DFT results

SnGaCo in C2/m
functional: r²SCAN
Co spin moment magnitude (with SOC): 0.91 Bohr magnetons

NpCaS3 in Pnma
functional: r²SCAN
Np spin moment magnitude (with SOC): 2.78 Bohr magnetons
total spin moment (SOC included): 2.87 μB per formula unit

TiCoBi2O6 in P21/c
functional: r2SCAN+U
Co spin moment magnitude (with SOC): 2.61 Bohr magnetons

CrTl2F6 in P-3m1
functional: r2SCAN+U
Cr spin moment magnitude (with SOC): 1.64 Bohr magnetons

PbOsP2O8 in C2/m
functional: r²SCAN
Os spin moment magnitude (with SOC): 0.91 Bohr magnetons

Ti2AmLiO6 in Pmc21
functional: r²SCAN
Am spin moment magnitude (with SOC): 5.17 Bohr magnetons

WPb2F8 in P-1
functional: r2SCAN+U+rVV10
W spin moment magnitude (with SOC): 0.89 Bohr magnetons

LiNpBr5 in C2/c
functional: r2SCAN+rVV10
Np spin moment magnitude (with SOC): 2.81 Bohr magnetons